At the PET-MAD-S 1.6 (machine-learned potential) level, Ba4SnBr10 (I4/m) shows an elastic stiffness coefficient c44 of 6.38 GPa, a VRH Poisson's ratio of 0.345, a longitudinal sound speed in the polycrystalline material of 3.079 km s⁻¹, a S-wave velocity of the polycrystalline material of 1.499 km s⁻¹ and a θD from elastic constants of 150.7 K.